Simulation summary

Within r²SCAN, SrCaSi (space group F-43m, No. 216) is found to have a lattice parameter a of 7.408 Å, a crystal density of 2.545 g cm⁻³ and an average nearest-neighbour interatomic distance of 3.208 Å.
Within PBEsol, KNbS3 (space group Amm2, No. 38) is found to have a lattice parameter a of 4.646 Å, a unit-cell parameter b of 6.891 Å, a lattice constant c of 7.141 Å, a crystal density of 3.315 g cm⁻³ and an average nearest-neighbour interatomic distance of 2.477 Å.